Formula; System; Method; Remark; Initial-state O 1s binding-energy shift (relative to its element's mean in the defect-free film) [eV]; Initial-state O 1s binding-energy shift (relative to the same atom without the defect) [eV]
InGaZnO4 in the amorphous phase; "O atom (bonded to 3 In; 2.27 Å from the defect) at interstitial H (charge +1; as a hydroxyl; nearest metals In at 2.4 Å, In at 2.6 Å, Ga at 2.9 Å, In at 3.0 Å and Ga at 3.1 Å)"; r2SCAN; "not checked against measurements; a learned potential made the glass; without the cell's charged background, about 0.2 eV higher per unit of positive charge; with the core hole its sign may differ"; -0.19; 0.24